With r²SCAN, we obtain for distrontium rhodate (I4/mmm) a net magnetization of 0.16 μB per atom.
With GGA-PBEsol, we obtain for InS4SnTa2 (P-6m2) (ε_[0001] = -1.5%, uniaxial) a density of states within about 0.4 eV of the Fermi energy of 0.326 states/eV per atom, an energy difference ΔE with respect to the unstrained lattice of 2.521 meV atom⁻¹ and a uniaxial stress (+ tensile, − compressive) of -2.506 GPa.
Calculations on Bi2Sn3 (P-3m1) with GGA-PBEsol yield a softest optical mode frequency at q = 0 (negative if unstable) of 37.26 1/cm.
With PET-MAD-S 1.6 (machine-learned potential), we obtain for Cu3TaTi2 (P3m1) an enthalpy of formation of 0.19 eV/atom.